Calculated properties

rhombohedral Pt₃Ag₂(10-11) slab in No. 166, t_film = 9.6 Å / HSE06 hybrid DFT / work function Φ 4.9 eV
tetragonal Ta₈V(110) slab in No. 139, t_film = 13.8 Å / DFT (PBEsol) / work function Φ 4.8 eV
orthorhombic CaZnIn₄(110) slab in No. 63, t_film = 13.0 Å / r2SCAN meta-GGA / work function Φ 3.6 eV
cubic Li₂NiIn(110) slab in No. 216, t_film = 10.8 Å / r2SCAN+rVV10 / work function Φ 3.9 eV
Nb4W3 in R-3m, (0001) surface, 13.0 Å film / DFT (PBEsol) / work function Φ 4.2 eV
tetragonal Hf₂ZrNi(110) slab in No. 123, t_film = 4.5 Å / DFT-LDA / work function Φ 4.2 eV
InAu2SbBi2, (11-20) film, about 9 Å thick (on the ordered crystal's own axes), with Sn for the outermost In / HSE06 hybrid DFT / work function Φ 4.3 eV
NbPtS₂Te₂, atomically thin sheet / DFT (PBEsol) (remark: doubtful) / work function Φ 4.5 eV